Simulation summary

According to r2SCAN, CsNiCl3 [P63/mmc] has a total magnetic moment per atom of 0.40 μB/atom.

At the rev-vdW-DF2 level, MgCu3O4 [Amm2] shows a total magnetic moment per atom of 0.11 μB/atom.

At the PBE level, a freestanding sheet of HfVS4 shows a total magnetic moment per atom of 0.17 μB/atom.

According to PBE0, Na2MnCl4 [Pbam] (spins alternating (010) planes) has a total magnetic moment per atom of 0.00 μB/atom.